Computed values

the Σ67 (337)[1-10] symmetric tilt grain boundary in fcc Au
functional: DFT (r2SCAN)
remark: a lower structure may exist; may depend on the cell's size
d_min(Au-Au): 2.73 Å